Simulation summary

Boltzmann equation in the hybrid HSE06 run on delafossite CuRhO2, temperature: 300 finished: mean lattice thermal conductivity in HSE06 at 300 K = 111.9 W/(m K), lattice thermal conductivity in its worst direction at 300 K by the Boltzmann equation in HSE06 = 100.44 W/(m K), ratio of the best direction's lattice thermal conductivity to the worst's at 300 K by the Boltzmann equation in HSE06 = 1.17, mean width of the phonons, as a share of their frequency, at 300 K by the Boltzmann equation in HSE06 = 0.36 %, share of the lattice thermal conductivity that is tunnelling between modes at 300 K by the Boltzmann equation in HSE06 = 0.07 %
Boltzmann equation in the hybrid HSE06 run on CoAl3O6 (R3), temperature: 300 finished: mean lattice thermal conductivity in HSE06 at 300 K = 36.1 W/(m K), lattice thermal conductivity in its worst direction at 300 K by the Boltzmann equation in HSE06 = 35.10 W/(m K), ratio of the best direction's lattice thermal conductivity to the worst's at 300 K by the Boltzmann equation in HSE06 = 1.09, mean width of the phonons, as a share of their frequency, at 300 K by the Boltzmann equation in HSE06 = 0.59 %, share of the lattice thermal conductivity that is tunnelling between modes at 300 K by the Boltzmann equation in HSE06 = 0.77 %
Boltzmann equation in the hybrid HSE06 run on Mg4VO5 (P-3m1), temperature: 300 (remark: without scattering by spins) finished: mean lattice thermal conductivity in HSE06 at 300 K = 22.2 W/(m K), lattice thermal conductivity in its worst direction at 300 K by the Boltzmann equation in HSE06 = 17.18 W/(m K), ratio of the best direction's lattice thermal conductivity to the worst's at 300 K by the Boltzmann equation in HSE06 = 1.44
Boltzmann equation in the hybrid HSE06 run on delafossite CuGaO2 (R-3m), temperature: 300 finished: mean lattice thermal conductivity in HSE06 at 300 K = 30.9 W/(m K), lattice thermal conductivity in its worst direction at 300 K by the Boltzmann equation in HSE06 = 24.13 W/(m K), ratio of the best direction's lattice thermal conductivity to the worst's at 300 K by the Boltzmann equation in HSE06 = 1.85, mean width of the phonons, as a share of their frequency, at 300 K by the Boltzmann equation in HSE06 = 1.50 %, share of the lattice thermal conductivity that is tunnelling between modes at 300 K by the Boltzmann equation in HSE06 = 1.00 %
Boltzmann equation in the hybrid HSE06 run on CuOsF6 (P-1), temperature: 300 (remark: without scattering by spins) finished: mean lattice thermal conductivity in HSE06 at 300 K = 3.9 W/(m K), lattice thermal conductivity in its worst direction at 300 K by the Boltzmann equation in HSE06 = 1.46 W/(m K), ratio of the best direction's lattice thermal conductivity to the worst's at 300 K by the Boltzmann equation in HSE06 = 4.04
Boltzmann equation in the hybrid HSE06 run on ZnBeTe2 (P3m1), temperature: 300 finished: mean lattice thermal conductivity in HSE06 at 300 K = 13.3 W/(m K), lattice thermal conductivity in its worst direction at 300 K by the Boltzmann equation in HSE06 = 8.74 W/(m K), ratio of the best direction's lattice thermal conductivity to the worst's at 300 K by the Boltzmann equation in HSE06 = 1.79, mean width of the phonons, as a share of their frequency, at 300 K by the Boltzmann equation in HSE06 = 0.84 %, share of the lattice thermal conductivity that is tunnelling between modes at 300 K by the Boltzmann equation in HSE06 = 1.94 %
Boltzmann equation in the hybrid HSE06 run on Mg2BN2Br (P-6m2), temperature: 300 finished: mean lattice thermal conductivity in HSE06 at 300 K = 8.4 W/(m K), lattice thermal conductivity in its worst direction at 300 K by the Boltzmann equation in HSE06 = 5.12 W/(m K), ratio of the best direction's lattice thermal conductivity to the worst's at 300 K by the Boltzmann equation in HSE06 = 1.98, mean width of the phonons, as a share of their frequency, at 300 K by the Boltzmann equation in HSE06 = 1.96 %, share of the lattice thermal conductivity that is tunnelling between modes at 300 K by the Boltzmann equation in HSE06 = 2.56 %
Boltzmann equation in the hybrid HSE06 run on ZnSb2O6 (P42/mnm), temperature: 300 finished: mean lattice thermal conductivity in HSE06 at 300 K = 19.8 W/(m K), lattice thermal conductivity in its worst direction at 300 K by the Boltzmann equation in HSE06 = 19.74 W/(m K), ratio of the best direction's lattice thermal conductivity to the worst's at 300 K by the Boltzmann equation in HSE06 = 1.02, mean width of the phonons, as a share of their frequency, at 300 K by the Boltzmann equation in HSE06 = 1.04 %, share of the lattice thermal conductivity that is tunnelling between modes at 300 K by the Boltzmann equation in HSE06 = 1.78 %
Boltzmann equation in the hybrid HSE06 run on ZnAl4As4S (R3m), temperature: 300 finished: mean lattice thermal conductivity in HSE06 at 300 K = 20.4 W/(m K), lattice thermal conductivity in its worst direction at 300 K by the Boltzmann equation in HSE06 = 17.86 W/(m K), ratio of the best direction's lattice thermal conductivity to the worst's at 300 K by the Boltzmann equation in HSE06 = 1.21, mean width of the phonons, as a share of their frequency, at 300 K by the Boltzmann equation in HSE06 = 0.79 %, share of the lattice thermal conductivity that is tunnelling between modes at 300 K by the Boltzmann equation in HSE06 = 0.52 %
Boltzmann equation in the hybrid HSE06 run on Mg6MnO8 (Fm-3m), temperature: 300 (remark: without scattering by spins) finished: mean lattice thermal conductivity in HSE06 at 300 K = 15.4 W/(m K), lattice thermal conductivity in its worst direction at 300 K by the Boltzmann equation in HSE06 = 15.38 W/(m K), ratio of the best direction's lattice thermal conductivity to the worst's at 300 K by the Boltzmann equation in HSE06 = 1.00
Boltzmann equation in the hybrid HSE06 run on CuPd3O4 (Pmna), temperature: 300 (remark: without scattering by spins) finished: mean lattice thermal conductivity in HSE06 at 300 K = 72.4 W/(m K), lattice thermal conductivity in its worst direction at 300 K by the Boltzmann equation in HSE06 = 66.80 W/(m K), ratio of the best direction's lattice thermal conductivity to the worst's at 300 K by the Boltzmann equation in HSE06 = 1.14
Boltzmann equation in the hybrid HSE06 run on CuIrO2 (R-3m), temperature: 300 finished: mean lattice thermal conductivity in HSE06 at 300 K = 102.8 W/(m K), lattice thermal conductivity in its worst direction at 300 K by the Boltzmann equation in HSE06 = 70.60 W/(m K), ratio of the best direction's lattice thermal conductivity to the worst's at 300 K by the Boltzmann equation in HSE06 = 1.68, mean width of the phonons, as a share of their frequency, at 300 K by the Boltzmann equation in HSE06 = 0.22 %, share of the lattice thermal conductivity that is tunnelling between modes at 300 K by the Boltzmann equation in HSE06 = 0.07 %
Boltzmann equation in the hybrid HSE06 run on Mg12SeS22 (P3), temperature: 300 finished: mean lattice thermal conductivity in HSE06 at 300 K = 2.31 W/(m K), lattice thermal conductivity in its worst direction at 300 K by the Boltzmann equation in HSE06 = 1.98 W/(m K), ratio of the best direction's lattice thermal conductivity to the worst's at 300 K by the Boltzmann equation in HSE06 = 1.24, mean width of the phonons, as a share of their frequency, at 300 K by the Boltzmann equation in HSE06 = 2.09 %, share of the lattice thermal conductivity that is tunnelling between modes at 300 K by the Boltzmann equation in HSE06 = 27.19 %
Boltzmann equation in the hybrid HSE06 run on Ni(ClO3)2 (P21), temperature: 300 (remark: without scattering by spins) finished: mean lattice thermal conductivity in HSE06 at 300 K = 0.94 W/(m K), lattice thermal conductivity in its worst direction at 300 K by the Boltzmann equation in HSE06 = 0.57 W/(m K), ratio of the best direction's lattice thermal conductivity to the worst's at 300 K by the Boltzmann equation in HSE06 = 2.09
Boltzmann equation in the hybrid HSE06 run on zincblende BeS, temperature: 300 finished: mean lattice thermal conductivity in HSE06 at 300 K = 169.0 W/(m K), lattice thermal conductivity in its worst direction at 300 K by the Boltzmann equation in HSE06 = 168.82 W/(m K), ratio of the best direction's lattice thermal conductivity to the worst's at 300 K by the Boltzmann equation in HSE06 = 1.00, mean width of the phonons, as a share of their frequency, at 300 K by the Boltzmann equation in HSE06 = 0.30 %, share of the lattice thermal conductivity that is tunnelling between modes at 300 K by the Boltzmann equation in HSE06 = 0.48 %
Boltzmann equation in the hybrid HSE06 run on chalcopyrite CuAlS2 (I-42d), temperature: 300 finished: mean lattice thermal conductivity in HSE06 at 300 K = 6.1 W/(m K), lattice thermal conductivity in its worst direction at 300 K by the Boltzmann equation in HSE06 = 6.05 W/(m K), ratio of the best direction's lattice thermal conductivity to the worst's at 300 K by the Boltzmann equation in HSE06 = 1.01, mean width of the phonons, as a share of their frequency, at 300 K by the Boltzmann equation in HSE06 = 2.58 %, share of the lattice thermal conductivity that is tunnelling between modes at 300 K by the Boltzmann equation in HSE06 = 2.21 %